Computed values

At the r2SCAN level, TaPd8Au2 (space group C2/m, monoclinic) shows an elastic constant (C44) of 87.3 GPa, an elastic constant (C55) of 51.4 GPa, an elastic constant (C66) of 86.2 GPa, an elastic constant (C15) of -18.6 GPa, an elastic constant (C25) of -0.9 GPa and an elastic constant (C35) of 17.2 GPa. According to r2SCAN+U, ZnMoF5 (space group C2/c, monoclinic) (remark: elastically unstable) has an elastic constant (C46) of 25.6 GPa.